Cu [Fm-3m], Mo-Ti pair (Mo on Cu's site and Ti on Cu's site), 108-site supercell
functional: DFT (r2SCAN)
remark: not checked against measurements; the interaction reaches far, so further shells and periodic images may matter; only an order of magnitude, with no vibrational entropy
log10 of the equilibrium pairing constant (the pairs' concentration over the product of the lone atoms', all per host atom, in dilute solution at 100 °C): 7.5
log10 of the equilibrium pairing constant (the pairs' concentration over the product of the lone atoms', all per host atom, in dilute solution at 400 °C): 4.6

Al [Fm-3m], Cu-N pair (Cu on Al's site and interstitial N), 108-site supercell
functional: RPBE on rescaled r2SCAN geometries
remark: not checked against measurements; may not be converged with the k-mesh; only an order of magnitude, with no vibrational entropy
log10 of the equilibrium pairing constant (the pairs' concentration over the product of the lone atoms', all per host atom, in dilute solution at 100 °C): 1.2
log10 of the equilibrium pairing constant (the pairs' concentration over the product of the lone atoms', all per host atom, in dilute solution at 400 °C): 1.1

Ir [Fm-3m, #225], F-O pair (both atoms off-center substitutionals on Ir sites), 108-site supercell
functional: DFT (r2SCAN)
remark: not checked against measurements; may include binding to the vacancies beside the guests; the two sharing one site, which wasn't tried, may be lower; the interaction reaches far, so further shells and periodic images may matter; only an order of magnitude, with no vibrational entropy
log10 of the equilibrium pairing constant (the pairs' concentration over the product of the lone atoms', all per host atom, in dilute solution at 100 °C): 20.0
log10 of the equilibrium pairing constant (the pairs' concentration over the product of the lone atoms', all per host atom, in dilute solution at 400 °C): 11.1